Calculated properties

r2SCAN+rVV10 gives NaLuS2(10-14) grown on Cu2ZnSnS4(001) a shortest film–substrate distance of 2.27 Å. r2SCAN+rVV10 gives TaSi2(0001) grown on NbAs2(001) a shortest film–substrate distance of 2.50 Å and a contact potential difference Φ(TaSi2) − Φ(NbAs2) of 0.329 eV.